{"compound": "otherwise H-terminated Si(110)", "system": "band of the twist of SiH2 bonded to Cl and Ge (one mode per cell) at the reacting site before the step SiH2Cl* → SiH* + HCl(g) (at two bonded surface atoms (Ge-SiH2Cl and Ge-H)), cell covering 1.3 square nanometres", "method": "rev-vdW-DF2", "harmonic vibrational wavenumber ν̃ [cm⁻¹]": 666}
{"compound": "α-quartz SiO2", "space_group": "P3221", "system": "C on Si's site next to N on O's site, charge 0, C1 symmetry, local vibrational mode: the 3rd highest of 4, in a phonon gap", "method": "RPBE at r²SCAN's lattice", "remark": "its lab check passed, but had no case like this; may lie within the host's longitudinal optical band", "ω_harm [cm⁻¹]": 859}